Calculated properties

## C₁₄H₁₈Cu₂N₂O₁₄ (P-1)
r2SCAN+rVV10 shifted to the HSE06 gap results
onset of direct absorption at 1 per μm: 3.73 eV
computed onset above band gap: 0.01 eV
onset of direct absorption at 10 per μm: 4.25 eV
direct absorption at 589 nm: 0.00 per μm
efficiency of an ideal solar cell 0.5 μm thick by direct absorption: 0.2 %

## VCoFrF₆ (C2/m)
r2SCAN+U shifted to the HSE06 gap results
onset of direct absorption at 1 per μm: 4.21 eV
computed onset above band gap: 0.78 eV
onset of direct absorption at 10 per μm: 6.95 eV
direct absorption at 589 nm: 0.00 per μm
efficiency of an ideal solar cell 0.5 μm thick by direct absorption: 0.3 %

## monoclinic Li₂FeS₂O₈
r2SCAN+U shifted to the HSE06 gap results
onset of direct absorption at 1 per μm: 5.75 eV
computed onset above band gap: 1.54 eV
onset of direct absorption at 10 per μm: 6.40 eV
direct absorption at 589 nm: 0.00 per μm
efficiency of an ideal solar cell 0.5 μm thick by direct absorption: 0.0 %

## KCrUO6(NO3) (P21/c)
r2SCAN shifted to the HSE06 gap results
onset of direct absorption at 1 per μm: 4.00 eV
computed onset above band gap: 0.07 eV
onset of direct absorption at 10 per μm: 4.08 eV
direct absorption at 589 nm: 0.00 per μm
efficiency of an ideal solar cell 0.5 μm thick by direct absorption: 0.0 %

## SnPuCl₅ (P2₁/m)
r2SCAN+rVV10 shifted to the HSE06 gap results
onset of direct absorption at 1 per μm: 3.22 eV
computed onset above band gap: 0.01 eV
onset of direct absorption at 10 per μm: 5.83 eV
direct absorption at 589 nm: 0.00 per μm
efficiency of an ideal solar cell 0.5 μm thick by direct absorption: 2.4 %

## CaKCsI₄ (I4mm)
r2SCAN shifted to the HSE06 gap+SOC results
onset of direct absorption at 1 per μm: 4.84 eV
computed onset above band gap: 0.35 eV
onset of direct absorption at 10 per μm: 5.18 eV
direct absorption at 589 nm: 0.00 per μm
efficiency of an ideal solar cell 0.5 μm thick by direct absorption: 0.0 %

## In₂MnZnBr₆ (P1)
r2SCAN+U+rVV10 shifted to the HSE06 gap results
onset of direct absorption at 1 per μm: 4.07 eV
computed onset above band gap: 0.05 eV
onset of direct absorption at 10 per μm: 4.20 eV
direct absorption at 589 nm: 0.00 per μm
efficiency of an ideal solar cell 0.5 μm thick by direct absorption: 0.0 %

## Ba₂RbCl₅ (Immm)
r2SCAN+rVV10 shifted to the HSE06 gap results
onset of direct absorption at 1 per μm: 6.04 eV
computed onset above band gap: 0.28 eV
onset of direct absorption at 10 per μm: 7.03 eV
direct absorption at 589 nm: 0.00 per μm
efficiency of an ideal solar cell 0.5 μm thick by direct absorption: 0.0 %

## LaBr₂Cl (P2₁/m)
r2SCAN+rVV10 shifted to the HSE06 gap results
onset of direct absorption at 1 per μm: 4.93 eV
computed onset above band gap: 0.11 eV
onset of direct absorption at 10 per μm: 5.07 eV
direct absorption at 589 nm: 0.00 per μm
efficiency of an ideal solar cell 0.5 μm thick by direct absorption: 0.0 %

## C16H18CuO10 (P-1)
r2SCAN+rVV10 shifted to the HSE06 gap results
onset of direct absorption at 1 per μm: 4.58 eV
computed onset above band gap: 0.69 eV
onset of direct absorption at 10 per μm: 4.78 eV
direct absorption at 589 nm: 0.00 per μm
efficiency of an ideal solar cell 0.5 μm thick by direct absorption: 0.0 %

## In2(HPO3)3 (P63/m)
r2SCAN shifted to the HSE06 gap results
onset of direct absorption at 1 per μm: 6.81 eV
computed onset above band gap: 0.20 eV
onset of direct absorption at 10 per μm: 7.21 eV
direct absorption at 589 nm: 0.00 per μm
efficiency of an ideal solar cell 0.5 μm thick by direct absorption: 0.0 %

## Pb4AtBr7 (P3m1)
r2SCAN+rVV10 shifted to the HSE06 gap results
onset of direct absorption at 1 per μm: 3.32 eV
computed onset above band gap: 0.61 eV
onset of direct absorption at 10 per μm: 3.85 eV
direct absorption at 589 nm: 0.00 per μm
efficiency of an ideal solar cell 0.5 μm thick by direct absorption: 3.7 %